Calculated properties

At the r²SCAN+rVV10 level, Cs₂NaMoBr₆ in Fm3̄m, #225 shows a formation energy from the elements of -1.54 eV atom⁻¹.
At the r²SCAN+U+rVV10 level, AgMnFeCl6 in R3 shows a formation energy from the elements of -1.10 eV atom⁻¹.
At the r2SCAN meta-GGA level, Y₂CuMnO₆ in P2₁/c, #14 shows a formation energy from the elements of -2.74 eV atom⁻¹.
At the r²SCAN+U level, MgNiPt₂O₆ in Cmmm, #65 shows a formation energy from the elements of -1.29 eV atom⁻¹.
According to r²SCAN+rVV10, IrSbP in P2₁/c, #14 has a formation energy from the elements of -0.64 eV atom⁻¹.
According to r2SCAN meta-GGA, Tc₂Al₃ in P3̄m1, #164 has a formation energy from the elements of -0.18 eV atom⁻¹.
According to r²SCAN+U+rVV10, Li5V2Mo3O10 in C2/m has a formation energy from the elements of -2.23 eV atom⁻¹.
According to r2SCAN meta-GGA, Sc₂MnSi₂ in P4/mbm, #127 has a formation energy from the elements of -0.73 eV atom⁻¹.
At the r2SCAN meta-GGA level, Li₂OsO₄ in P4̄2₁m, #113 shows a formation energy from the elements of -1.61 eV atom⁻¹.
According to r²SCAN+rVV10, CsLuSnS₄ in R3̄, #148 has a formation energy from the elements of -1.39 eV atom⁻¹.
At the r²SCAN+rVV10 level, VO2F in Pmmn shows a formation energy from the elements of -2.60 eV atom⁻¹.
According to r2SCAN meta-GGA, Rb₃VO(CO₃)(O₂)₂ in Cm, #8 has a formation energy from the elements of -1.80 eV atom⁻¹.
At the r2SCAN meta-GGA level, InBi (indium bismuthide) in P4/nmm, #129 (treated as non-magnetic) shows a formation energy from the elements of -0.03 eV atom⁻¹.
At the HSEsol level, RbKPdAs₂ in Cmcm, #63 shows a formation energy from the elements of -0.62 eV atom⁻¹.
According to r²SCAN+rVV10, Tl₃SbTe₃ in R3m, #160 has a formation energy from the elements of -0.25 eV atom⁻¹.
At the HSEsol level, K₂BaSbH in P4/mbm, #127 shows a formation energy from the elements of -0.65 eV atom⁻¹.